| compound | space group | theory | result |
|---|---|---|---|
| Hg2NaO4Os | I-4m2 | r²SCAN+rVV10 | V_zz(Os) 21.0 ×10²¹ V/m²; EFG asymmetry parameter η at the Os site 0.00 |
| Ag2GeHgSe2Te2 | C2 | r²SCAN+rVV10 | V_zz(Te) -39.7 ×10²¹ V/m² |
| Ni3PdPt3 | R-3 | r2SCAN meta-GGA | V_zz(Pt) -2.78 ×10²¹ V/m²; EFG asymmetry parameter η at the Pt site 0.45 |
| PtRu2Sc4Sn | R-3m | r2SCAN meta-GGA | V_zz(Pt) 3.43 ×10²¹ V/m²; EFG asymmetry parameter η at the Pt site 0.00 |